First-principles data

Task: estimate the DFT (r2SCAN) result for a substitutional tantalum impurity (TaAl) in Al (space group Fm-3m) (108-site supercell).
Answer: μ(Ta) 0.00 μB

Task: estimate the DFT (r2SCAN) result for a substitutional tantalum impurity (TaCu) in Cu (space group Fm-3m) (108-site supercell).
Answer: μ(Ta) 0.00 μB

Task: estimate the DFT (r2SCAN) result for Ta migration by the interstitial mechanism in MoSi2 (space group I4/mmm).
Answer: magnetic moment of the tantalum atom in the minimum-energy configuration 0.0 μB, relaxation volume in the lowest-energy state 30.3 Å^3, minimum Ta-Si distance in the ground state 2.50 Å and minimum Ta-Mo distance in the ground state 3.22 Å